Calculated properties

Within r²SCAN+rVV10 with HSE06 band edges, Y (10-10)/single-layer MoSi2N4 (remark: this method failed a lab check: a barrier's change between two contacts, against spectra) is found to have an E_c − E_F at the interface of -0.114 eV and an E_F − E_v at the interface of 2.49 eV.
Within r²SCAN+rVV10, Imm2 Cu2GeTe3(101) on Cmcm FeAl6(001) is found to have a separation work of 1.85 J/m^2, a minimum distance across the interface d_min of 2.28 Å and a CPD of 0.393 eV.
Within r²SCAN+rVV10 with HSE06 band edges, a tetragonal Cu2HgGeS4 (001)/cubic Si (110) junction, lattice match 2 is found to have a band offset VBM(Cu2HgGeS4) − VBM(Si) of -0.286 eV and a band offset CBM(Cu2HgGeS4) − CBM(Si) of -0.319 eV.
Fm-3m Pt(111) on Pnnm FeP2(010), fit 3 was studied in r²SCAN+rVV10, where its minimum distance across the interface d_min equals 2.38 Å and its interfacial dipole shift equals 0.549 eV.
the PbFI/MoTeS vdW heterojunction was studied in r²SCAN+rVV10 with HSE06 band edges, where its band offset CBM(PbFI) − CBM(MoTeS) equals 0.568 eV.
Within r²SCAN+rVV10 with HSE06 band edges, hexagonal NbN (10-11) deposited on zircon-type TaBO4 (100) (remark: this method failed a lab check: a barrier's change between two metals on one substrate) is found to have an E_c − E_F at the interface of 1.20 eV and an E_F − E_v at the interface of 4.10 eV.
Within r²SCAN+rVV10 with HSE06 band edges, a trigonal ThCu2P2 (0001)/cubic Ge (111) junction is found to have a band offset VBM(ThCu2P2) − VBM(Ge) of -0.337 eV and a band offset CBM(ThCu2P2) − CBM(Ge) of -0.659 eV.
Within r²SCAN+rVV10, cubic CeO2 (111) on top of rhombohedral MgAl2Se4 (0001) is found to have a separation work of 0.440 J/m^2, a minimum distance across the interface d_min of 3.35 Å and an interfacial dipole shift of 0.494 eV.
cubic K2PtCl6 (111) on top of tetragonal BaCu2O2 (100) was studied in r²SCAN+rVV10, where its separation work equals 0.586 J/m^2, its minimum distance across the interface d_min equals 2.20 Å and its interfacial dipole shift equals 1.45 eV.
Cu (001) on Ti2N (110) was studied in r²SCAN+rVV10, where its ideal work of separation (W_sep) equals 3.25 J/m^2, its min(W_sep, 2γ_metal) equals 3.25 J/m^2, its Young–Dupré contact angle equals 52.5 ° and its vertical distance across the interface equals 1.09 Å.
Within r²SCAN+rVV10, Fm-3m CaF2(111) on Cmcm InVO4(010) is found to have a separation work of 0.677 J/m^2, a minimum distance across the interface d_min of 2.07 Å and an interfacial dipole shift of -1.49 eV.
I4/mmm Ca4As2O(001) on I41/amd ZrSiO4(110) was studied in r²SCAN+rVV10 with HSE06 band edges, where its band offset VBM(Ca4As2O) − VBM(ZrSiO4) equals 4.74 eV and its band offset CBM(Ca4As2O) − CBM(ZrSiO4) equals 0.110 eV.